First-principles data

tetragonal SnTl2TeSe4 (I4/mcm, No. 140) | r2SCAN+rVV10 | atomic volume: 28.6 Å3/atom
monoclinic Ga2Ge2O7 (C2/c, No. 15) | r2SCAN meta-GGA | net magnetization: 0.00 μ_B/atom
orthorhombic magnesium boride (MgB4) (Pnma, No. 62) | Boltzmann equation in r2SCAN | fraction of the phonon thermal conductivity carried by interband tunneling at 300 K (r2SCAN BTE): 4.05 % | lattice thermal conductivity anisotropy ratio κ_max/κ_min at 300 K (BTE, r2SCAN): 1.45 | 300 K lattice thermal conductivity (LTC) in the lowest-κ direction from r2SCAN Boltzmann transport calculations: 11.78 W m-1 K-1 | mean relative phonon linewidth at 300 K (BTE, r2SCAN): 1.11 % | r2SCAN BTE lattice thermal conductivity at 300 K, averaged over x, y and z: 13.85 W m-1 K-1 | r²SCAN κl,avg at T = 300 K and grain size d = 20 nm: 6.08 W m-1 K-1
tetragonal cadmium beryllium telluride (CdBeTe2) (I-42d, No. 122) | r2SCAN meta-GGA | BTE-calculated LTC along the a axis at 300 K using r2SCAN: 6.77 W m-1 K-1 | lattice thermal conductivity along the b axis at 300 K (BTE, r2SCAN): 6.77 W m-1 K-1 | κL,c(300 K) from DFT (r2SCAN) + phonon BTE: 5.84 W m-1 K-1 | phonon mean free path at 50% cumulative lattice thermal conductivity at 300 K (BTE, r2SCAN): 154.1 nm | r2SCAN-BTE orientationally averaged lattice thermal conductivity at 300 K in the isotopically pure limit: 6.64 W m-1 K-1 | four-phonon (4ph) share of scattering among the phonons responsible for heat transport at 300 K from the Peierls–Boltzmann equation in r2SCAN: 11.8 %
monoclinic barium gadolinium molybdenum oxide (Ba2GdMoO6) (C2/m, No. 12) | r2SCAN+U | atomic volume: 15.2 Å3/atom
tetragonal BeMgSi2As4 (I-4, No. 82), temperature: 900, bands: hse06, carriers: holes, doping: 19 | phonons at Γ and the response to a field (r2SCAN) | static dielectric constant used in AMSET: 11.1 | effective polar phonon energy: 49 meV
PrScO3 (Pnma) | r2SCAN meta-GGA | ΔEf: -3.79 eV/atom
monoclinic copper magnesium indium sulfide (Cu2MgIn2S5) (Cm, No. 8) | AMSET without the carriers' screening of phonons (r2SCAN's bands fitted to HSE06's, with spin-orbit coupling) | AMSET-calculated hole mobility μh at 600 K: 11 cm2/V·s | AMSET power factor S²σ at optimal hole doping at 600 K: 5.8 μW/(cm K²) | Seebeck coefficient calculated with AMSET at 600 K and a hole concentration of 10¹⁹ cm⁻³: 402 μV/K | dimensionless figure of merit at 600 K, optimized over hole concentration, for an assumed phonon thermal conductivity: 0.30 | hole mobility μh at 600 K along the second-highest-mobility axis (AMSET): 5 cm2/V·s | Fröhlich scattering rate for holes in the pristine material at 600 K: 158.4 per ps
Sc2(SO4)3 (R-3c) | HSE06 hybrid DFT | computed smallest direct gap: 6.60 eV
rhombohedral SnGeO3 (R-3, No. 148) | r2SCAN's bands fitted to HSE06's (with spin-orbit coupling) | band gap used in the calculation (HSE06 with spin-orbit coupling): 2.59 eV
ZnInAsSe (Pmn21), temperature: 600, bands: hse06, carriers: holes, doping: 19 | AMSET without the carriers' screening of phonons (r2SCAN's bands fitted to HSE06's, with spin-orbit coupling) | Seebeck coefficient calculated with AMSET at 600 K and a hole concentration of 10¹⁹ cm⁻³: 352 μV/K | AMSET power factor S²σ at optimal hole doping at 600 K: 12.5 μW/(cm K²) | AMSET best-axis power factor S²σ at optimal hole doping at 600 K: 28.8 μW/(cm K²) | AMSET peak σS² along the most favorable axis divided by σS² along the least favorable axis at equal p-type doping and 600 K: 23.0 | dimensionless figure of merit at 600 K, optimized over hole concentration, for an assumed phonon thermal conductivity: 0.59
Zn5Se4S (I-4) | optB86b-vdW | net magnetization: 0.00 μ_B/atom
monoclinic lithium nickel fluoride (Li2Ni3F8) (C2/m, No. 12) | r2SCAN meta-GGA | bulk modulus: 63 GPa
monoclinic ordered ZnSiSb0.5As1.5 (C2, No. 5) | r2SCAN's bands fitted to HSE06's (with spin-orbit coupling) | band gap used in the calculation (HSE06 with spin-orbit coupling): 1.30 eV
tetragonal ordered Mg0.6Hg0.4Se (I-4m2, No. 119) | G0W0 with spin-orbit coupling | computed band gap: 1.64 eV
trigonal La4Ge2I3 (P-3m1, No. 164) | r2SCAN+rVV10 | ΔEf: -1.41 eV/atom
trigonal SrGeTeO6(2-1-12) (P312, No. 149) | r2SCAN meta-GGA | valence band maximum below the vacuum level: 6.66 eV
orthorhombic strontium titanium oxide (Sr2Ti3O8) (Cmmm, No. 65) | r2SCANh, of the electrons alone, at long wavelengths | optical anisotropy Δn: 0.189 | n: 2.339
tetragonal copper titanium selenide (Cu4TiSe4) (I-42m, No. 121) | r2SCAN+rVV10 with independent particles and HSE06's gap, at long wavelengths | Δn(ω→0) in the IPA: 0.030 | static refractive index in the independent-particle approximation: 3.02
orthorhombic PdGe | Meep, on r2SCAN | wire-grid PER at 248 nm: 28.8 dB | wire grid polarizer transmission (248 nm): 47 %
monoclinic BaMg6Zn2 intermetallic (P2/m, No. 10) | r2SCAN meta-GGA | width of the energy window where the principal components of Re ε differ in sign: 0.00 eV | metric chroma (C*): 1 | L*: 89 | colour coordinate a*: 0.00 | b*: -1 | lowest principal plasma energy: 4.31 eV
Cu2B2Te3Se (C2) | r2SCAN meta-GGA | net magnetization: 0.00 μ_B/atom
tetragonal NaGeBO4 (I-4, No. 82) | r2SCAN meta-GGA | density: 3.55 g cm⁻³ | energy relative to competing phases: 6 meV/atom | atomisation energy per atom: 5.40 eV/atom
monoclinic hafnium titanium oxide (Hf2TiO6) (C2/c, No. 15), (201) surface plane | r2SCAN meta-GGA | specific surface energy: 1.30 J/m2